DFT results

AlVAsO6 (P42nm)
functional: r2SCAN+U
field gradient Vzz (Al): -0.50 ×10²¹ V/m²
field gradient's asymmetry (Al): 0.55
quadrupole coupling size (Al): 1.78 MHz
highest NQR line (Al): 0.508 MHz
field gradient Vzz (V): 9.49 ×10²¹ V/m²
field gradient's asymmetry (V): 0.24